Calculated properties

formula  system  functional  remark  result
H2S adsorbate on a dried a-SiO2 slab with strained, exposed Si and 1.4 free OH groups/nm²  coverage 0.69 per nm², intact  r²SCAN+rVV10  one small patch, and a learned potential made the glass; the surface is metastable, as it has a lower form  E_def,surf 0.60 eV; adsorbate contribution to the deformation energy 0.00 eV; interaction energy between the distorted adsorbate and distorted surface -1.10 eV; adsorption energy contribution from nonlocal vdW correlation -0.13 eV; ΔZPE of adsorption 0.10 eV; highest harmonic wavenumber of the adsorbate 2694 cm-1
gaseous Zr(NMe2)3(dmae)  dmae: 2-dimethylaminoethoxo  PBE0-D3(BJ)  -  shortest center-to-ligand Zr-N distance 2.069 angstrom; longest center-to-ligand Zr-N distance 2.626 angstrom; R(Zr-O), central atom-ligand 1.999 angstrom; partial charge on the central Zr from IAO population analysis 1.45 e; QTAIM atomic charge q(Zr) at the central atom 2.47 e